We ran GGA-PBEsol on LuN2 in Fm-3m and found that its volume is 12.3 Å³ per atom. When MnFeCu2Te4 in P-42m is calculated with GGA-PBEsol, the formation energy is -0.05 eV per atom. When potassium niobate in P4mm is calculated with GLLB-SC (remark: doubtful), the hole mass (harmonic mean over directions) is 1.774 m_e. We ran r²SCAN on TiTaFeCo in F-43m (-1% biaxial strain in the (001) plane) and found that its net magnetic moment is 0.46 μB per atom.